H2O2/MgO(100), clean surface, adsorbed as the whole molecule, 0.71 per square nanometre by r²SCAN+rVV10 -> shortest bond from adsorbate O to surface Mg 2.35 Å, shortest H-bond length, O-H···O, measured from the adsorbate's H to the acceptor O 1.57 Å, largest Δd(O-H) on adsorption 0.054 Å, largest change in O-O bond length on adsorption 0.016 Å